rev-vdW-DF2 run on SiF3CH3* on the Ni-terminated δ-Ni2Si(100) surface (axes b < a < c) finished: ΔE_ZPE upon adsorption = 0.01 eV, net atoms-in-molecules (AIM) charge of the adsorbate = -0.05 e, Δφ on adsorption at 1.05 nm² per adsorbate = -0.33 eV, maximum harmonic vibrational wavenumber of the adsorbate = 3034 cm^-1
rev-vdW-DF2 run on HN(CH3)2* → N(CH3)2* + H* on Al/Sc-terminated Al3Sc(111) finished: stretched N-H bond length in the TS geometry (bond breaking) = 1.59 Å, ν‡ (magnitude of the imaginary frequency, fixed slab) = 957 cm^-1, net Bader charge on the adsorbate in the activated complex = -0.80 e, ZPE correction to Ea,fwd = -0.25 eV
HSE06 on r2SCAN geometries run on amorphous In-Zn-O with In:Zn = 5:1, Zn atom (bonded to 4 O; 3.07 Å from the defect) at interstitial H (charge -1; as H on metal; nearest metals Zn at 1.6 Å, In at 1.9 Å, In at 2.9 Å, Zn at 3.1 Å and In at 3.5 Å) (remark: such values missed their lab check; a learned potential made the glass; usually not the lowest form at this charge) finished: C_Q (e²qQ/h) of ⁶⁷Zn = 18.4 MHz
LC-ωPBE-D3(BJ)/SMD//B3LYP-D4 with no outer waters run on aqueous conversion of [Co(CH2N5)2(H2O)4] (octahedral, quartet, ligand bound by 2 ring N) to [Co(CH2N5)2(H2O)3] (trigonal bipyramidal, quartet, ligand bound by 2 ring N), balanced by liquid water; ligand, in any protonation state: 5-aminotetrazolate (remark: not checked against measurements) finished: ΔG°(25 °C) = 7.7 kJ/mol
r2SCAN+rVV10 run on hydroxylated monoclinic ZrO2(-111), with 4.5 bridging OH per nm², bis(2,4-dimethylpentadienyl)ruthenium adsorbed, 1.33 nm² cell finished: change in the cell's dipole moment on adsorption (positive if its positive end points outward) = 0.23 e Å, shift in the adsorption energy due to zero-point vibrations = 0.02 eV, harmonic adsorption entropy at 250 °C and 1 bar = -186 J/(mol K)
PBEsol ΔSCF on r2SCAN+rVV10 geometries run on bare C54-TiSi2(001), C atom (bonded to 2 H and 2 C; one of 2 alike) of intact adsorbed BuSH, coverage 0.64 per nm² (remark: not checked against measurements; the thin slab distorts; the surface is metastable, as it has a lower form; the hole is probably overscreened in this small cell) finished: core-level C 1s binding-energy shift (relative to C bonded to 2 H and 2 C in gaseous BuSH, 1.52 and 1.53 Å from its heavy neighbours, after adding the adsorbate-free surface's work function) = -1.14 eV
ωB97X-D3(BJ) run on gaseous WF2, name: tungsten difluoride (remark: a ground state's spin is unsure) finished: ZPE = 0.100 eV
r2SCAN on HSE06 geometries run on GaN, cobalt interstitial (Co_i), charge +2, spin 3/2, about C3v symmetry, nucleus: Co with 3 N at 2.04 Å and 6 Ga at 2.32 to 2.58 Å, part of the defect and with the most spin (remark: transition-metal guests' couplings missed their lab check; the orbital term is left out, and may be large; in a test radical the isotropic part was over 25% off the all-electron value) finished: ⁵⁹Co isotropic hyperfine parameter a = -107 MHz, ⁵⁹Co anisotropic HFCC T (A∥ = a_iso + 2T) = 14.2 MHz